First-principles data

crystal, space group, system, method, result
monoclinic BaAu2Al2, C2/c, -, r2SCAN meta-GGA, Ba 5p orbital occupancy per atom 6.0; barycentre of the filled part of the Ba 5p band referenced to the Fermi energy -14.03 eV; Au 5d orbital occupancy per atom 9.6; barycentre of the filled part of the Au 5d band referenced to the Fermi energy -5.27 eV; Al 3p orbital occupancy per atom 2.6; barycentre of the filled part of the Al 3p band referenced to the Fermi energy -3.03 eV
monoclinic Cs3Rb2InBr6, C2/m, -, r2SCAN+rVV10, hydrostatic pressure coefficient of the energy gap -108 meV/GPa; calculated volume deformation potential of the band gap aV 1.69 eV; calculated hydrostatic deformation potential of the lowest direct gap (dE/d ln V) 1.46 eV; bulk modulus 15.6 GPa
orthorhombic Rb3Cu2Cl7, Ccce, -, r2SCAN+U+rVV10, calculated band gap 1.13 eV
InPO4·2H2O, P21/c, -, r2SCAN meta-GGA, VB1–VB2 splitting 0.00 eV
orthorhombic BaAs, Immm, -, r2SCAN+rVV10, elastic modulus c11 51.1 GPa; elastic modulus c12 23.0 GPa; elastic modulus c13 17.3 GPa; elastic modulus c22 60.6 GPa; elastic modulus c23 29.2 GPa; elastic modulus c33 63.1 GPa
orthorhombic Hf2Zn3Ga3, Pmmm, -, r2SCAN meta-GGA, free-carrier plasma frequency 5.26 eV; √⟨v_F²⟩ 8.70 ×10⁵ m/s; bulk resistivity × electron mean free path 16.6 ×10⁻¹⁶ Ω m²; smallest principal plasma frequency 5.04 eV; ħω_p (max) 5.43 eV; ρλ along the most favorable axis 14.9 ×10⁻¹⁶ Ω m²
hexagonal Zr6AuTe2, P-62m, -, r2SCAN meta-GGA, ε2 at 3 eV excluding the intraband (Drude) term 15; ε2 at 5 eV excluding the intraband (Drude) term 8.0
monoclinic Ba3B6O11F2, P21, -, r2SCAN meta-GGA, elastic modulus c11 150 GPa; elastic modulus c12 47.5 GPa; elastic modulus c13 72.2 GPa; elastic modulus c22 207 GPa; elastic modulus c23 78.0 GPa; elastic modulus c33 112 GPa
monoclinic IrCuZn, C2/m, -, r2SCAN meta-GGA, mean Bader charge on iridium atoms -0.56 e; mean Bader charge on copper atoms 0.12 e; mean Bader charge on zinc atoms 0.44 e
monoclinic TlSrO2Cl, P21/m, -, r2SCAN meta-GGA, effective electron mass along c* 0.60 m0; effective electron mass in the b direction 0.73 m0; electron effective mass along [100] 0.81 m0
tavorite-type Fe(SO4)F, P-1, -, r2SCAN+U shifted to the HSE06 gap, 589 nm refractive index for polarization 43° off the c-axis 1.75; 589 nm refractive index along an indicatrix axis inclined at 30° to b 1.81; real part of the refractive index at 589 nm with the electric field 42° off the a axis 1.84
tetragonal MgAg2Sn, P4/mmm, -, r2SCAN meta-GGA, PDOS(EF) of silver 4d orbitals per eV per atom of Ag 0.043; PDOS(EF) of tin 5s orbitals per eV per atom of Sn 0.079; PDOS(EF) of tin 5p orbitals per eV per atom of Sn 0.63
monoclinic Sr3Sc2Bi4, C2/m, -, r2SCAN+rVV10, N(EF) 0.45 per eV per atom
hexagonal Sc2Ni3Si, P63/mmc, -, r2SCAN meta-GGA, 400–700 nm absorption cross section per volume of a sphere in water in the small-particle limit 16 μm²/μm³; 700–1350 nm absorption cross section per volume of a sphere in water in the small-particle limit 4.5 μm²/μm³
Tl2U2O7, C2/m, -, r2SCAN meta-GGA, conduction-band density-of-states effective mass 6.8 m0; conduction band effective density of states Nc at 300 K 4.4e+20 per cm³; energy offset of the second conduction band from the first 0.00 eV; hole effective mass 1.9 m0; density of states effective mass of holes 1.8 m0; 300 K effective density of valence-band states NV 6e+19 per cm³
orthorhombic BaSrSnGe, Amm2, -, r2SCAN meta-GGA, mean Bader charge on barium atoms 1.15 e; mean Bader charge on strontium atoms 1.33 e; mean Bader charge on tin atoms -1.17 e; mean Bader charge on germanium atoms -1.31 e
monoclinic La3PtIn, P21/m, -, r2SCAN meta-GGA, net spin moment 0.05 μB per atom
CaRhGe, P21/c, -, r2SCAN meta-GGA, calculated band gap 0.00 eV
tetragonal GaVO4, I-4, -, r2SCAN meta-GGA, VB1–VB2 splitting 0.00 eV
tetragonal EuGd(PO4)2, I-4m2, -, HSE06 hybrid DFT, calculated minimum direct energy gap 3.39 eV
Y2Ni3Ru, R-3m, -, r2SCAN meta-GGA, maximum ρλ over the transport axes 16.1 ×10⁻¹⁶ Ω m²
orthorhombic C7H8O3S, P212121, -, r2SCAN+rVV10 shifted to the HSE06 gap, refractive index n (λ → ∞) 1.77; high-frequency dielectric constant ε∞ 3.13; refractive index n (λ = 589 nm) 1.81; static electronic birefringence 0.159; birefringence Δn at 589 nm 0.182; Vd 24
monoclinic Hf3Zr2In2, C2/m, -, r2SCAN meta-GGA, free-carrier plasma frequency 2.54 eV; √⟨v_F²⟩ 2.84 ×10⁵ m/s; bulk resistivity × electron mean free path 23.7 ×10⁻¹⁶ Ω m²; smallest principal plasma frequency 2.38 eV; ħω_p (max) 2.72 eV; ρλ along the most favorable axis 20.8 ×10⁻¹⁶ Ω m²
orthorhombic Co3Ni5, Cmmm, -, r2SCAN meta-GGA, elastic modulus c11 270 GPa; elastic modulus c12 163 GPa; elastic modulus c13 239 GPa; elastic modulus c22 326 GPa; elastic modulus c23 157 GPa; elastic modulus c33 257 GPa
monoclinic Li4MgTeO6, C2, -, r2SCAN meta-GGA, VB1–VB2 splitting 0.02 eV
orthorhombic Hf2ZrSb, Cmcm, 121Sb Mössbauer spectrum, r2SCAN meta-GGA, isomer shift at Sb nuclei (InSb standard) 2.40 mm/s; Sb quadrupole coupling constant 1.43 mm/s; electric field gradient Vzz at Sb -3.25 ×10²¹ V/m²; quadrupole asymmetry parameter for antimony 0.02
monoclinic K3TeF7, Cm, -, r2SCAN meta-GGA, VB1–VB2 splitting 1.43 eV
monoclinic GeIrS3, P21/m, -, r2SCAN+rVV10, L* value 70; CIELAB a* -2; CIE 1976 b* coordinate 6; chroma C* 6
orthorhombic HfCo6Al5, Cmmm, -, r2SCAN meta-GGA, electric field gradient Vzz at Hf -0.57 ×10²¹ V/m²; quadrupole asymmetry parameter for hafnium 0.11; absolute value of the nuclear quadrupole coupling constant of hafnium 46.6 MHz; highest zero-field quadrupole resonance frequency of the Hf nuclei 9.97 MHz
monoclinic Ca2Ru2C3, P21/c, -, r2SCAN meta-GGA, avg. Bader vol. (Ca) 13.0 Å³; avg. Bader vol. (Ru) 16.7 Å³; avg. Bader vol. (C) 13.5 Å³
orthorhombic Ag3(NO3)2(N3), Cmc21, -, r2SCAN meta-GGA, formation energy per atom -0.05 eV atom⁻¹
TiPd3Zn, C2/c, -, r2SCAN meta-GGA, unscreened Drude plasma energy 3.26 eV; smallest principal Drude plasma energy ħω_p 2.51 eV; energy of the lowest plasmon mode 10.39 eV; negative of the ratio of the real to the imaginary part of the permittivity at 633 nm 0.04; αs (opaque sample) 41 %; visible transmittance T_vis at a film thickness of 10 nm 22 %